At the HSE06 level, Mn9Te2Cl16 in Pnnm shows a calculated band gap of 1.81 eV. According to r2SCAN+rVV10, cubic Mn7Rh8P in Pm-3m, no. 221 has a largest atomic magnetic moment of 3.95 μB, a magnetization of 1.65 T, a magnitude of the spin polarisation P at the Fermi energy of 59 % and a min(E_non-FM) − EFM of 30 meV per magnetic atom. At the r2SCAN level, perovskite ytterbium ferrite shows a maximum altermagnetic splitting ΔE_max of 0.09 eV, an average altermagnetic (AM) splitting of opposite-spin bands of 0.012 eV and an energy of the lowest non-altermagnetic order relative to the lowest altermagnetic order of 0.1 meV per magnetic atom. According to r2SCAN, monoclinic Ag2CdGeO4 in P2/c, no. 13 has a formation energy per atom of -1.08 eV atom⁻¹. According to r2SCAN, monoclinic SrTa3O4 in C2/m, no. 12 has a magnetic moment per atom of 0.00 Bohr magnetons per atom. At the r2SCAN level, trigonal YZn4Ge2 in P-3m1, no. 164 shows a crystallographic density Dx of 6.04 g/cm³, an energy relative to the most stable decomposition products of 56 meV per atom, an energy of cohesion of 2.84 eV atom⁻¹ and a density of states at the Fermi energy of 0.18 per eV per atom. At the r2SCAN+U level, orthorhombic ZnNiGeO4 in Imma, no. 74 shows a largest atomic magnetic moment of 1.68 μB, a magnetization of 0.00 T and a min(E_non-FM) − EFM of -5.8 meV per magnetic atom. At the r2SCAN+U+rVV10 level, monoclinic NiSn2O5 in P21/m, no. 11 shows a formation energy per atom of -1.69 eV atom⁻¹. At the r2SCAN level, the (111) facet of monoclinic Mn2Ni2GaAs in P21/m, no. 11 shows a work function φ of 4.25 eV. At the r2SCAN+rVV10 level, MgAuInS2 in P4mm shows a magnetic moment per atom of 0.00 Bohr magnetons per atom. According to r2SCAN+rVV10, orthorhombic ZnFeAuSe3 in Pca21, no. 29 has a crystallographic density Dx of 6.50 g/cm³, an energy relative to the most stable decomposition products of 107 meV per atom and an energy of cohesion of 3.43 eV atom⁻¹. According to r2SCAN, monoclinic Fe2Rh3Si in P2/m, no. 10 has a largest atomic magnetic moment of 3.18 μB, a magnetization of 1.10 T, a magnitude of the spin polarisation P at the Fermi energy of 14 % and a min(E_non-FM) − EFM of 13 meV per magnetic atom.